| crystal | space group | theory | volume [Å^3/atom] |
|---|---|---|---|
| NbP | P$\bar{6}$m2 | WC | 16 |